Calculated properties

r2SCAN meta-GGA run on Si (Fd-3m), interstitial Mn at the Lomer edge dislocation, Burgers vector 1/2⟨110⟩, line along ⟨110⟩, glide plane (001), core structure: 5/7 ring, one defect per 15.4 Å of line (remark: the crystal between the cell's cores is strongly sheared) finished: nearest-neighbor distance of Mn in bulk, q = +1 = 2.42 angstrom, Löwdin partial charge of Mn in the bulk for the +1 charge state = 0.80 e, Hirshfeld-projected atomic moment of manganese in the bulk for defect charge +1 = 3.27 Bohr magnetons
r2SCAN meta-GGA run on GaN (P63mc), manganese on the gallium sublattice at a threading edge dislocation with b = 1/3⟨11-20⟩, Burgers vector 1/3⟨11-20⟩, line along [0001], glide plane (1-100), core structure: 8 ring, one defect per 10.4 Å of line finished: dNN(Mn) at the dislocation core, q = -1 = 2.12 angstrom, Löwdin charge on Mn at the dislocation core in charge state -1 = 1.34 e, local magnetic moment of Mn at the dislocation core, charge state -1 (Hirshfeld partitioning) = 4.43 Bohr magnetons, distance r from the core center, most stable site, charge state -1 = 2.3 angstrom, ΔV/V (Voronoi) of its most favorable site in the clean core (q = -1) = 15.6 %